{"formula": "rhombohedral LaY2ScSe6", "sg": "R3", "case": "at 300 K", "xc": "r2SCAN+rVV10", "lattice thermal conductivity (a) [W/(m K)]": 1.5, "lattice thermal conductivity (b) [W/(m K)]": 1.5, "lattice thermal conductivity (c) [W/(m K)]": 1.9}